Calculations on an O atom (neighbours Ga at 1.81 Å (which has 4 O), Zn at 1.91 Å (4 O), Zn at 1.94 Å (4 O)) in non-crystalline Ga-Zn oxide of metal composition Ga:Zn = 2:1 (defect-free quenched configuration #1, spectral broadening 1 eV, measured ZnO peak used as the energy calibration standard) with r2SCAN with half a core hole (remark: such values missed their lab check; a learned potential made the glass) yield an O K-edge onset energy (σ = 0.25 Mb) of 532.42 eV, an O K-edge XAS centroid (528–548 eV) of 539.14 eV, an O K-edge XANES peak energy (peak 1 of 2) of 536.8 eV and a photon energy of O K-edge absorption peak 2 of 2 of 545.5 eV.